1. As3 Ba1 (space group C2/m, no. 12), (001) surface plane, terminated by Ba over As: r2SCAN+rVV10 outward displacement of the outermost Ba atoms relative to the slab centre -0.19 Å
2. Ba1 Bi1 F1 Mg1 (space group P4/nmm, no. 129), V$_\text{F}$: r2SCAN+rVV10 with HSE06 band edges 300 K emission peak width (FWHM) for capture of a VBM hole by the 0 charge state 0.31 eV
3. Cd1 Mg1 Te2 (space group P3m1, no. 156), (10$\bar{1}$0) surface plane, terminated by MgTe over CdTe, from the bulk band edges: r2SCAN+rVV10 EA 3.89 eV
4. Pt2CuZn (space group I4/mmm), (101) surface, ending in half a plane of Zn over Pt: r²SCAN scalar surface stress ½ Tr f (positive if tensile) 1.9 N/m
5. Mg3 S1 Se2 (space group Cc, no. 9): r2SCAN+rVV10 atomic volume 24.8 Å^3/atom
6. rutile germanium(IV) oxide (space group P4$_2$/mnm, no. 136), V$_\text{Ge}$-H$_\text{i}$: r²SCAN (remark: v_Ge–H_i can rearrange into a lower defect) metastable (-/2-) defect level above the top of the valence band 0.45 eV
7. SrNi2(PO4)2·2H2O (space group C2/m), (001) surface, ending in half a plane of Ni over OH: r2SCAN+U outward displacement of the outermost Ni atoms relative to the slab centre -1.51 Å
8. YTi$_x$Al$_{1-x}$O$_3$ (x = 0.125) (space group Pnma, no. 62), random alloy: r2SCAN+U mean abs. μ$_{spin}$ in Ti spheres 0.66 Bohr magnetons
9. L10 NiPt, dilute La solute: r²SCAN (remark: it replaces Ni; with a chemical potential of -0.16 eV for the replaced atom) solution enthalpy referenced to the pure solute element -0.05 eV
10. Mg2 Se4 Si1 (space group Pnma, no. 62), Li$_\text{Mg}$, Wyckoff position 4c at (0.23, 0.25, 0.49): r2SCAN with HSE06 band edges (remark: further charges may be stable) 300 K emission peak width (FWHM) for capture of a CBM electron by the 0 charge state 0.40 eV
11. Br4 Np1 Tl1 (space group C2/c, no. 15): r2SCAN+rVV10 exfoliation energy (E$_{exf}$) 10.9 meV/Å^2, energy per atom required to isolate a layer from the bulk 69 meV per atom, monolayer ionization potential 5.61 eV
12. Ge1 Mn2 S4 (space group Pnma, no. 62), (010) surface plane, terminated by S over Mn, from the bulk band edges: r²SCAN EA 4.54 eV